According to PBEsol + Landauer transport, interstitial F atom at the asymmetric Σ75 interface joining (3 -4 0) and (2 -11 10) faces of fcc Cu grains, 52.2° misorientation (site ranked 45 of 62 from the most stable by a learned potential, 1.04 solute atoms per nm²) (remark: the same calculation in r2SCAN missed its lab check on pure metals' clean boundaries; the solute changed the boundary's structure) has a RA_doped − RA_clean of 0.115 fΩ m², a resistance–area product (RA) of 0.310 fΩ m², a mean electron reflectance of 26.6 % and an areal Landauer conductance of 0.8579 ×10¹⁵ S/m².
At the r²SCAN+rVV10 level, the band of the rock of SiH3 bonded to Ge (2 modes per cell) at the reacting site after the step SiH3Cl(g) → SiH3* + Cl* (at neighbouring atoms of two dimers in one row (bare Ge and bare Ge)) on (001) face of silicon (2×1 structure, rest of the surface covered with H) (2.4 nm² cell) (remark: the product may have lower forms) shows a minimum harmonic wavenumber among the band's modes of 507 1/cm and a harmonic vibrational frequency of the band's highest mode of 514 1/cm.